Calculated properties

Q: What does r2SCAN give for orthorhombic ordered Hf₁.₅Zr₂.₅N [Ibam]?
A: The colour CIELAB (L*) is 77, the colour CIELAB (a*) is 3, the colour CIELAB (b*) is 4 and the colour CIELAB (C*) is 5.

Task: estimate the r2SCAN result for orthorhombic ScHf₇Zr₂ [Cmmm].
Answer: colour CIELAB (L*) 79, colour CIELAB (a*) 0.00, colour CIELAB (b*) 3 and colour CIELAB (C*) 3

Task: estimate the r2SCAN result for tetragonal CaY₄Al₅ [P4/mmm].
Answer: colour CIELAB (L*) 82, colour CIELAB (a*) -1, colour CIELAB (b*) 1 and colour CIELAB (C*) 2

Task: estimate the r2SCAN result for hexagonal CrFeAs [P6̄2m].
Answer: colour CIELAB (L*) 73, colour CIELAB (a*) 1, colour CIELAB (b*) 0.00 and colour CIELAB (C*) 1

Task: estimate the r2SCAN result for α2-Ti₃Al.
Answer: colour CIELAB (L*) 79, colour CIELAB (a*) 1, colour CIELAB (b*) -1 and colour CIELAB (C*) 2

Q: What does r2SCAN give for tetragonal LaRh₂Zn₄ [P4₂/mnm]?
A: The colour CIELAB (L*) is 81, the colour CIELAB (a*) is -2, the colour CIELAB (b*) is 3 and the colour CIELAB (C*) is 3.

Task: estimate the r2SCAN result for orthorhombic Mg₂RhB₆ [Pbam].
Answer: colour CIELAB (L*) 72, colour CIELAB (a*) 1, colour CIELAB (b*) 2 and colour CIELAB (C*) 2

Q: What does r2SCAN give for Ca4Pd3Zn [Pmm2]?
A: The colour CIELAB (L*) is 80, the colour CIELAB (a*) is -2, the colour CIELAB (b*) is 9 and the colour CIELAB (C*) is 9.

Task: estimate the r2SCAN result for hexagonal Sc₃Mg₃PdAu₂ [P6̄2m].
Answer: colour CIELAB (L*) 81, colour CIELAB (a*) -1, colour CIELAB (b*) 7 and colour CIELAB (C*) 7

Task: estimate the r2SCAN result for orthorhombic Au₂PdAl [Fmmm].
Answer: colour CIELAB (L*) 80, colour CIELAB (a*) 4, colour CIELAB (b*) 4 and colour CIELAB (C*) 5

Task: estimate the r2SCAN result for hexagonal TaB₂.
Answer: colour CIELAB (L*) 86, colour CIELAB (a*) 1, colour CIELAB (b*) 0.00 and colour CIELAB (C*) 1

Q: What does r2SCAN give for orthorhombic ScZr₂Rh₅ [Pbam]?
A: The colour CIELAB (L*) is 78, the colour CIELAB (a*) is 2, the colour CIELAB (b*) is 2 and the colour CIELAB (C*) is 3.

Q: What does r2SCAN give for hexagonal LaAu₅ [P6/mmm]?
A: The colour CIELAB (L*) is 76, the colour CIELAB (a*) is 7, the colour CIELAB (b*) is 6 and the colour CIELAB (C*) is 9.

Q: What does r2SCAN give for hexagonal HfRu₆P₄ [P6̄m2]?
A: The colour CIELAB (L*) is 77, the colour CIELAB (a*) is 2, the colour CIELAB (b*) is -2 and the colour CIELAB (C*) is 3.

Task: estimate the r2SCAN result for LaPtGa2Al [Imm2].
Answer: colour CIELAB (L*) 80, colour CIELAB (a*) 1, colour CIELAB (b*) 7 and colour CIELAB (C*) 7

Task: estimate the r2SCAN result for orthorhombic LaRu₂GeN [Cmcm].
Answer: colour CIELAB (L*) 77, colour CIELAB (a*) 1, colour CIELAB (b*) -2 and colour CIELAB (C*) 2

Q: What does r2SCAN give for MgZrCu2 [Fm-3m]?
A: The colour CIELAB (L*) is 73, the colour CIELAB (a*) is -1, the colour CIELAB (b*) is 0.00 and the colour CIELAB (C*) is 1.

Task: estimate the r2SCAN+rVV10 result for rhombohedral Y₈Sn₃BiTe₄ [R3̄m].
Answer: colour CIELAB (L*) 68, colour CIELAB (a*) 0.00, colour CIELAB (b*) 4 and colour CIELAB (C*) 4

Q: What does r2SCAN give for Pd12PtBi3 [P4/mmm]?
A: The colour CIELAB (L*) is 85, the colour CIELAB (a*) is -2, the colour CIELAB (b*) is 2 and the colour CIELAB (C*) is 2.

Q: What does r2SCAN give for cubic MgIr₇ [Fm3̄m]?
A: The colour CIELAB (L*) is 89, the colour CIELAB (a*) is 0.00, the colour CIELAB (b*) is 0.00 and the colour CIELAB (C*) is 0.00.

Q: What does r2SCAN give for tetragonal Sr₂Ag₅Zn₂ [P4/mmm]?
A: The colour CIELAB (L*) is 91, the colour CIELAB (a*) is -1, the colour CIELAB (b*) is 2 and the colour CIELAB (C*) is 2.

Q: What does r2SCAN give for orthorhombic YCoSi₂ [Cmcm]?
A: The colour CIELAB (L*) is 69, the colour CIELAB (a*) is 1, the colour CIELAB (b*) is -1 and the colour CIELAB (C*) is 1.

Task: estimate the r2SCAN result for rhombohedral FeNi₃ [R3̄m].
Answer: colour CIELAB (L*) 85, colour CIELAB (a*) -2, colour CIELAB (b*) 2 and colour CIELAB (C*) 2

Q: What does r2SCAN give for tetragonal V₂Fe₂Co₂GeSi [P4̄m2]?
A: The colour CIELAB (L*) is 84, the colour CIELAB (a*) is -2, the colour CIELAB (b*) is 0.00 and the colour CIELAB (C*) is 2.

Task: estimate the r2SCAN result for Hf3Ru4P4 [Immm].
Answer: colour CIELAB (L*) 75, colour CIELAB (a*) 1, colour CIELAB (b*) 2 and colour CIELAB (C*) 3

Q: What does r2SCAN give for orthorhombic La₃Ge₄ [Immm]?
A: The colour CIELAB (L*) is 71, the colour CIELAB (a*) is 1, the colour CIELAB (b*) is -6 and the colour CIELAB (C*) is 6.

Task: estimate the r2SCAN result for orthorhombic Y₂Cu₅Ga₃ [Ibam].
Answer: colour CIELAB (L*) 84, colour CIELAB (a*) 2, colour CIELAB (b*) 25 and colour CIELAB (C*) 25

Q: What does r2SCAN give for tetragonal Ba₂IrGa₇ [P4̄m2]?
A: The colour CIELAB (L*) is 82, the colour CIELAB (a*) is -1, the colour CIELAB (b*) is 8 and the colour CIELAB (C*) is 8.

Task: estimate the r2SCAN result for Ti6BP2 [P-62m].
Answer: colour CIELAB (L*) 79, colour CIELAB (a*) 2, colour CIELAB (b*) 14 and colour CIELAB (C*) 14

Task: estimate the r2SCAN result for tetragonal Ti₂WFe₅B₂ [P4/mbm].
Answer: colour CIELAB (L*) 83, colour CIELAB (a*) -2, colour CIELAB (b*) 1 and colour CIELAB (C*) 2

Q: What does r2SCAN give for orthorhombic SrCa₂Rh₆P₆ [Immm]?
A: The colour CIELAB (L*) is 73, the colour CIELAB (a*) is 3, the colour CIELAB (b*) is 0.00 and the colour CIELAB (C*) is 3.

Q: What does r2SCAN give for hexagonal V₄SiC₃ [P6₃/mmc]?
A: The colour CIELAB (L*) is 75, the colour CIELAB (a*) is 1, the colour CIELAB (b*) is 0.00 and the colour CIELAB (C*) is 1.